crystal & case & method & remark & O(adsorbate)-Ta(surface) bond distance [angstrom] & perpendicular height above the outermost heavy atom of the adsorbate-free substrate [angstrom] \\
\hline
structurally distorted (100)-oriented cubic TaN with a bare surface & O atom (bonded to Ta of the surface) of reacted O3 (split into 3 × O (on Ta)), coverage 0.65 per nm² & r2SCAN+rVV10 & the thin slab distorts; the surface is metastable, as it has a lower form; other products may be lower & 1.72 & 1.7 \\